DFT results

HSE06 with spin–orbit coupling gives holes in trigonal SrZrWO₆ (strontium zirconium tungsten oxide) (P3̄1c) a S (900 K, doping 1e+18 cm⁻³) of 828 μV/K, a S (900 K, doping 1e+19 cm⁻³) of 629 μV/K, a S (900 K, doping 1e+20 cm⁻³) of 431 μV/K and a S (900 K, doping 1e+21 cm⁻³) of 234 μV/K.
HSE06 with spin–orbit coupling gives holes in chalcopyrite InAlAs2 (I-42d) a S (900 K, doping 1e+18 cm⁻³) of 654 μV/K, a S (900 K, doping 1e+19 cm⁻³) of 456 μV/K, a S (900 K, doping 1e+20 cm⁻³) of 267 μV/K and a S (900 K, doping 1e+21 cm⁻³) of 120 μV/K.
r²SCAN with spin–orbit coupling gives holes in 2H-YCuO₂ a S (900 K, doping 1e+18 cm⁻³) of 890 μV/K, a S (900 K, doping 1e+19 cm⁻³) of 692 μV/K, a S (900 K, doping 1e+20 cm⁻³) of 493 μV/K and a S (900 K, doping 1e+21 cm⁻³) of 294 μV/K.
r²SCAN with spin–orbit coupling gives holes in As2Te2S (P-1) (remark: The undoped crystal's own electrons and holes change the coefficient by 10 μV/K or more up to 10¹⁹ per cm³ at 600 K and up to 10²⁰ at 900 K, and the second set's often at heavier doping and lower temperature too. Those values, of which some even have their sign reversed, hang on the gap, and on giving electrons and holes the same relaxation time. r2SCAN usually makes a gap too narrow. HSE06 gives these bands a gap of 0.74 eV) a S (900 K, doping 1e+18 cm⁻³) of -200 μV/K, a S (900 K, doping 1e+19 cm⁻³) of -67 μV/K, a S (900 K, doping 1e+20 cm⁻³) of 249 μV/K and a S (900 K, doping 1e+21 cm⁻³) of 113 μV/K.
HSE06 with spin–orbit coupling gives electrons in Mg6Se5S (C2/m) a S (900 K, doping 1e+18 cm⁻³) of -579 μV/K, a S (900 K, doping 1e+19 cm⁻³) of -382 μV/K and a S (900 K, doping 1e+20 cm⁻³) of -194 μV/K.
HSE06 with spin–orbit coupling gives conduction-band electrons in orthorhombic AlPSe₂S₂ (P222) a S (900 K, doping 1e+18 cm⁻³) of -700 μV/K, a S (900 K, doping 1e+19 cm⁻³) of -502 μV/K, a S (900 K, doping 1e+20 cm⁻³) of -306 μV/K and a S (900 K, doping 1e+21 cm⁻³) of -119 μV/K.
r²SCAN with spin–orbit coupling predicts that holes in Sr4Zr3O10 (I4/mmm) has a S (900 K, doping 1e+18 cm⁻³) of 826 μV/K, a S (900 K, doping 1e+19 cm⁻³) of 628 μV/K, a S (900 K, doping 1e+20 cm⁻³) of 430 μV/K and a S (900 K, doping 1e+21 cm⁻³) of 238 μV/K.
r²SCAN with spin–orbit coupling gives conduction-band electrons in tetragonal K₃ZnH₅ (potassium zinc hydride) (I4/mcm) a S (900 K, doping 1e+18 cm⁻³) of -706 μV/K, a S (900 K, doping 1e+19 cm⁻³) of -507 μV/K, a S (900 K, doping 1e+20 cm⁻³) of -311 μV/K and a S (900 K, doping 1e+21 cm⁻³) of -130 μV/K.
r²SCAN with spin–orbit coupling predicts that holes in alpha-SnS (Pnma) (remark: The undoped crystal's own electrons and holes change the coefficient by 10 μV/K or more up to 10¹⁸ per cm³ at 900 K, and the second set's often at heavier doping and lower temperature too. Those values hang on the gap, and on giving electrons and holes the same relaxation time. r2SCAN usually makes a gap too narrow. HSE06 gives these bands a gap of 1.17 eV) has a S (900 K, doping 1e+18 cm⁻³) of 565 μV/K, a S (900 K, doping 1e+19 cm⁻³) of 456 μV/K, a S (900 K, doping 1e+20 cm⁻³) of 263 μV/K and a S (900 K, doping 1e+21 cm⁻³) of 103 μV/K.
r²SCAN with spin–orbit coupling gives conduction-band electrons in 6H-zinc selenide a S (900 K, doping 1e+18 cm⁻³) of -379 μV/K, a S (900 K, doping 1e+19 cm⁻³) of -194 μV/K and a S (900 K, doping 1e+20 cm⁻³) of -61 μV/K.
r²SCAN with spin–orbit coupling gives holes in monoclinic CsAg(NO₃)₂ (C2/m) (remark: The holes are so heavy that they may hop rather than move in bands, which the calculation assumes) a S (900 K, doping 1e+18 cm⁻³) of 848 μV/K, a S (900 K, doping 1e+19 cm⁻³) of 650 μV/K, a S (900 K, doping 1e+20 cm⁻³) of 451 μV/K and a S (900 K, doping 1e+21 cm⁻³) of 251 μV/K.
r²SCAN with spin–orbit coupling predicts that holes in monoclinic Cu₃AsSeS₃ (Cm) (remark: The undoped crystal's own electrons and holes change the coefficient by 10 μV/K or more up to 10²⁰ per cm³ at 300 K, up to 10²¹ at 600 K and up to 10²¹ at 900 K, and the second set's often at heavier doping and lower temperature too. Those values hang on the overlap, and on giving electrons and holes the same relaxation time. r2SCAN can close a real gap. HSE06 gives these bands a gap of 0.39 eV) has a S (900 K, doping 1e+18 cm⁻³) of 51 μV/K, a S (900 K, doping 1e+19 cm⁻³) of 52 μV/K, a S (900 K, doping 1e+20 cm⁻³) of 66 μV/K and a S (900 K, doping 1e+21 cm⁻³) of 113 μV/K.